Calculated properties

C$_{6}$H$_{8}$N$_{2}$ (P2$_{1}$/c) (3 GPa) was studied in evGW0@r²SCAN, where its calculated band gap equals 5.17 eV.

ordered Mg$_{0.25}$Hg$_{0.75}$Se$_{0.75}$Te$_{0.25}$ (P3m1) was studied in LDA, where its calculated band gap equals 0.00 eV.